First-principles data

At the DFT-PBEsol level, Mg2RhAu4 (space group I4/mmm, No. 139) shows a formation energy from the elements of -0.4 eV per atom. At the DFT-PBEsol level, ZrAuAl (space group P6_3mc, No. 186) (on the lattice of ZrAuGa) shows a bulk resistivity at room temperature of 41 μΩ cm. At the PET-OMAD-S (machine-learned potential) level, SnSi5C6 (space group P3m1, No. 156) shows a G_H of 146.8 GPa, an isotropic Young's modulus in the Voigt–Reuss–Hill (VRH) scheme of 352.2 GPa, a C11 of 409.8 GPa, a C12 of 106.1 GPa, a C13 of 61.80 GPa and a C33 of 480.4 GPa. According to SevenNet-l3i5 (machine-learned potential), ordered La2In2Se0.5S0.5 (space group C2/m, No. 12) has a min. optical phonon freq. at Γ (imag. as negative) of 42.84 1/cm. According to DFT-PBEsol, B5As2Sb3 (space group Imm2, No. 44) has a hole conductivity effective mass (directional harmonic mean) of 0.232 m0, a G_H of 99.31 GPa, an isotropic Young's modulus in the Voigt–Reuss–Hill (VRH) scheme of 232.0 GPa, a ν (Hill average) of 0.168 and a theoretical Vickers hardness (H_v, empirical model) of 15.00 GPa. According to DFT-HSE06, NiInAs (space group P4/nmm, No. 129) has a V/N of 17 Å^3/atom. According to MN12-L, NaBeSb (space group P-6m2) has a calculated lowest direct bandgap of 1.706 eV. At the DFT-r2SCAN level, AgGaGeSe4 (space group I-4, No. 82) shows a formation energy from the elements of -0.5 eV per atom.